Calculations on SrOs4Sb12 in Im-3 with DFT (PBE) (remark: doubtful) yield a D(E) averaged from about 0.4 eV below to about 0.4 eV above E_F of 0.521 states/eV per atom.